First-principles data

We ran DD-RSH-CAM on Bi_Ta in alpha-BiTaO4 and found that its transition level above valence band (+2/+1) is 0.83 eV, its transition level below conduction band (+2/+1) is 4.39 eV, its transition level above valence band (+1/0) is 1.03 eV, its transition level below conduction band (+1/0) is 4.19 eV, its transition level above valence band (0/-2) is 2.78 eV and its transition level below conduction band (0/-2) is 2.44 eV.